Computed values

(-111)-oriented monoclinic HfO<sub>2</sub> after surface hydroxylation (2.3 × 10¹⁴ terminal and 2.3 × 10¹⁴ bridging OH groups/cm²), C atom (bonded to 2 H, N and C; one of 4 alike) of intact adsorbed SiH2(NEt2)2, coverage 0.57 per nm² / PBEsol ΔSCF on r²SCAN+rVV10 geometries (remark: its lab check passed, but had no case like this) / core-level C 1s binding energy (from the vacuum level of the adsorbate-free surface, calibrated to one measured line) 290.18 eV